DFT results

Calculations on the etch step F2(g) → F (on 1 Hf) + F (on 2 Hf) (F2 breaking its F-F bond) on clean monoclinic HfO2(-111) surface (1.31 nm² supercell) with ωB97M-V//r²SCAN+rVV10 (remark: not checked against measurements; other bonds change too) yield a reaction energy (from the separated reactants to the product) of -3.43 eV.
Calculations on the reaction CH3OH* → CH2OH* + H* on Ru(0001) precovered with 1.3 (EtCp) per nm² (1.59 nm² cell) with RPBE//rev-vdW-DF2 (remark: not checked against measurements) yield a reaction energy (each species adsorbed separately) of 0.42 eV.
With rev-vdW-DF2//r²SCAN+rVV10, we obtain for the reaction [C4H9S]* + MoCl5 → Cl* + [C4H9S]MoCl4 at a full inhibitor layer of butanethiol (bound by BuSH → C4H9S* + ½ H2; 6.1 per nm²) on clean copper (111) surface (surface cell area 1.48 nm²) (remark: not checked against measurements; the separated products may be too high) a reaction energy (from the separated reactants to the separated products) of 0.20 eV.
Calculations on the surface reaction HI_ads + O_ads → OH_ads + I_ads on Co(0001) with rev-vdW-DF2 (remark: not checked against measurements) yield a reaction energy (each species adsorbed separately) of -1.77 eV.
With HSE06-D3(BJ)//r²SCAN+rVV10, we obtain for the reaction NH2* + iPrOH → OiPr* + NH3 (iPrOH = isopropanol) on amorphous Si3N4, surface groups: 4.3 NH2/nm² + 4.3 NH/nm² (surface cell area 1.16 nm²) (remark: not checked against measurements; its edge-sharing tetrahedra may be unusually reactive; one patch of a glass that a learned potential made; the slab has a lower form) a reaction energy (from the separated reactants to the adsorbed products) of -1.25 eV, a reaction energy (from the separated reactants to the separated products) of -0.72 eV and a desorption energy of the gaseous product of 0.53 eV.
With rev-vdW-DF2, we obtain for the reaction CH2CH* → CH2* + CH* on Si-terminated MnP-type RhSi(011) (axes b < a < c) (remark: not checked against measurements) a reaction energy (each species adsorbed separately) of 0.91 eV.
Calculations on SiH2SiH2* → 2 SiH2* on Mo(111) with rev-vdW-DF2 (remark: not checked against measurements) yield a reaction energy (each species adsorbed separately) of -1.34 eV.
With rev-vdW-DF2, we obtain for the surface reaction CCCCC_ads → CCCC_ads + C_ads at the Co/Si-terminated (100) surface of CoSi (remark: not checked against measurements; the surface itself rearranges) a reaction energy (each species adsorbed separately) of 0.81 eV.
Calculations on H atom transfer from adsorbed SiH2OCH(CH3)2 to the Si-terminated C54-TiSi2(111) surface, leaving SiHOCH(CH3)2* with RPBE//rev-vdW-DF2 (remark: not checked against measurements) yield a reaction energy (each species adsorbed separately) of -0.13 eV.
Calculations on the surface reaction cyclo[C(CH2)CHCHCHCH](ads) → cyclo[C(CH2)CCHCHCH](ads) + H(ads) on Al3Sc(111) with mixed Al/Sc termination with RPBE//rev-vdW-DF2 (remark: not checked against measurements) yield a reaction energy (each species adsorbed separately) of 0.25 eV.
Calculations on the surface reaction CH3C(O)O(ads) + O(ads) → CH2C(O)O(ads) + OH(ads) on Rh(211) with r²SCAN+rVV10//rev-vdW-DF2 (remark: not checked against measurements; the slab's lower magnetic state isn't used) yield a reaction energy (each species adsorbed separately) of 0.03 eV.
Calculations on the reaction GeCl4 → GeCl3* + Cl* (opening one of the surface's Si-Si bonds) on Si(100)-(2×1), with one Cl on each dimer atom (1.18 nm² cell) with r²SCAN+rVV10 (remark: not checked against measurements) yield a reaction energy (from the separated reactants to the adsorbed products) of 1.25 eV.
With rev-vdW-DF2, we obtain for the reaction cyclo[C(CH2CH3)(SiI2)CHCHCHCH]* → (EtCp)* + SiI2* on Si-terminated CoSi2(111) (remark: not checked against measurements) a reaction energy (each species adsorbed separately) of -0.34 eV.
Calculations on the reaction MoF6 → MoF5* + F* at a full inhibitor layer of pyridine (bound by pyridine → C5H4N* + ½ H2; 4.7 per nm²), less one molecule per cell, on clean tungsten (110) surface (surface cell area 1.48 nm²) with rev-vdW-DF2//r²SCAN+rVV10 (remark: not checked against measurements; the inhibitors move aside, over an unknown barrier) yield a reaction energy (from the separated reactants to the adsorbed products) of -2.95 eV.
Calculations on the reaction O-[C3H9Si]* + Ru(EtCp)2 → O-Ru(EtCp)* + [C3H9Si]EtCp (Ru(EtCp)2 = bis(ethylcyclopentadienyl)ruthenium) at a full inhibitor layer of (dimethylamino)trimethylsilane (bound by SiMe3(NMe2) + H* → SiC3H9* + C2H7N; 3.9 per nm²), less one molecule per cell, on amorphous Ta2O5 film surface with an areal OH density of 4.7/nm² (surface cell area 1.27 nm²) with ωB97M-V//r²SCAN+rVV10 (remark: not checked against measurements; one patch of a glass that a learned potential made; the slab has a lower form) yield a reaction energy (from the separated reactants to the adsorbed products) of 2.22 eV and a reaction energy (from the separated reactants to the separated products) of 3.11 eV.
Calculations on the reaction Ni(CH3CH(CH3)NC(CH2)NCH(CH3)CH3)(iPr-amd)* → Ni(iPr-amd)* + CH3CH(CH3)NC(CH2)NCH(CH3)CH3* on Si-terminated NiSi2(111) (iPr-amd: N,N'-diisopropylacetamidinate) with rev-vdW-DF2 (remark: this method puts whole depositions too far uphill) yield a reaction energy (each species adsorbed separately) of -1.31 eV.